| compound | symmetry | method | bulk modulus B [GPa] |
|---|---|---|---|
| DyRuB2 | Pnma | r2SCAN | 196 |
| CoC2O4·4H2O | P-1 | r²SCAN+U+rVV10 | 26 |
| Bi2MgF12 | P-1 | r²SCAN+rVV10 | 28 |
| ZrTiSe4 | P2/m | r²SCAN+rVV10 | 36 |
| SnIrS3 | P21/m | r²SCAN+rVV10 | 50 |
| ZrNb5C4 | C2/m | r2SCAN | 230 |
| CoGa4 | Im-3m | r2SCAN | 93 |
| Ag3ZrTe4 | P-43m | r²SCAN+rVV10 | 20 |